| Formula | Space group | Method | Refractive index at 589 nm (at 9° from c) | Refractive index at 589 nm (along b) | Refractive index at 589 nm (nearly perpendicular to the bc plane) |
|---|---|---|---|---|---|
| Na2 Np1 Se4 Sn1 | P2/m, no. 10 | r2SCAN+rVV10 shifted to the HSE06 gap | 2.77 | 2.84 | 2.78 |